First-principles data

RPBE//r2SCAN+rVV10 run on SiO2(101) (α-cristobalite, 4.9 single silanols/nm²), reaction O-H* + Al2Me6 → O-Al2Me5* + CH4 (first ligand exchange), 1.63 nm² cell (remark: not checked against measurements) finished: adsorption energy before reaction (negative if bound) = 0.31 eV, reaction energy (from the separated reactants to the separated products) = -1.59 eV, reaction energy (from the separated reactants to the separated products, at the best site found) = -1.54 eV, reaction energy (from the separated reactants to the adsorbed products, before desorption) = -1.26 eV, desorption energy of the gaseous product = -0.33 eV